Simulation summary

| Crystal | Case | Theory | Remark | Result |
|---|---|---|---|---|
| gas-phase SiCl4 fragmenting into SiCl3 and atomic chlorine | - | PBE0-D3(BJ)//ωB97X-D3(BJ) | not checked against measurements | bond dissociation energy at 0 K 4.55 eV |
| CF on clean Ru(0001) | coverage 0.99 per nm², intact | vdW-DF2 | the same calculation in r2SCAN+rVV10 missed its lab check | adsorption energy (negative if bound) -4.55 eV |